First-principles data

[r²SCAN] ScSi2 [No. 11], constrained to the TiSi2 lattice: near-Fermi-level density of states (DOS, window half-width ≈ 0.2 eV) = 0.313 states/eV per atom